Computed values

Within RPBE-D3//r2SCAN+rVV10, TiCl4 adsorbate on a bare m-HfO2(001) slab (coverage 0.95 per nm², reacted: split into TiCl3 (on Hf and O) and Cl (on Hf), 1 Ti-Cl bond opened) (remark: not checked against measurements; the surface is metastable, as it has a lower form; other products may be lower) is found to have a reactive adsorption energy from the gas (negative if exothermic) of -2.82 eV.
Within rev-vdW-DF2//r2SCAN+rVV10, C2H4 adsorbate on Si(111) with a complete Si–CH3 termination layer (coverage 0.87 per nm², reacted: C3H7 (with CH3 from the surface, on Si)) (remark: not checked against measurements; other products may be lower) is found to have a reactive adsorption energy from the gas (negative if exothermic) of -0.83 eV.
SiI4 precursor or reactant on an unpassivated α-Al2O3(0001) surface (coverage 0.73 per nm², reacted: split into SiI3 (on Al and O) and I (on Al), 1 I-Si bond opened) was studied in RPBE-D3//r2SCAN+rVV10 (remark: not checked against measurements; other products may be lower), where its reactive adsorption energy from the gas (negative if exothermic) equals -3.12 eV.
NMe3 adsorbed on amorphous SiO2 with 4.1 OH per nm² (coverage 0.69 per nm², reacted: C3H10N (with H from the surface, unbound)) was studied in RPBE-D3//r2SCAN+rVV10 (remark: the same calculation in r2SCAN+rVV10 missed its lab check; one small patch, and a learned potential made the glass; the surface is metastable, as it has a lower form; other products may be lower), where its reactive adsorption energy from the gas (negative if exothermic) equals -1.24 eV.
Within r2SCAN+rVV10, F2 on β-Si3N4(0001) with surface coverages of 6.0 OH/nm² and 6.0 NH/nm² (coverage 0.67 per nm², reacted: split into HF (with H from the surface, unbound) and F (on N), 1 F-F bond opened) (remark: not checked against measurements; the surface is metastable, as it has a lower form; other products may be lower) is found to have a reactive adsorption energy from the gas (negative if exothermic) of -2.52 eV.
SiHCl3/Si0.5Ge0.5(100)-p(2×2), bare surface, buckled dimers (coverage 0.82 per nm², reacted: split into SiHCl2 (on Ge) and Cl (on Si), 1 Si-Cl bond opened) was studied in r2SCAN+rVV10 (remark: this method missed its lab check; one random arrangement of the alloy; other products may be lower), where its reactive adsorption energy from the gas (negative if exothermic) equals -2.12 eV.
XeF2 adsorbate on the unpassivated Ta-terminated θ-TaN(0001) surface (coverage 1.12 per nm², reacted: split into Xe (on Ta) and 2 × F (on Ta), 2 Xe-F bonds opened) was studied in vdW-DF2 (remark: the same calculation in r2SCAN+rVV10 missed its lab check; the surface is metastable, as it has a lower form), where its reactive adsorption energy from the gas (negative if exothermic) equals -8.46 eV.